Formula & System & Theory & Remark & Si 2p3/2 XPS peak position on a binding-energy scale zeroed at the adsorbate-free surface's vacuum level and calibrated with one measured line [eV] & Si 2p3/2 binding energy shift relative to the substrate peak [eV] \\
\hline
bare (100)-oriented silicon surface with asymmetric dimers in a primitive (2×2) pattern & surface Si atom (bonded to 3 Si, and to Al of the adsorbate; 0.4 Å below the adsorbate-free surface's top heavy atom) beside intact adsorbed AlCl3, surface coverage 0.85 nm⁻² & HSE06 ΔSCF on r2SCAN+rVV10 geometries & its lab check passed, but had no case like this & 104.23 & -0.06 \\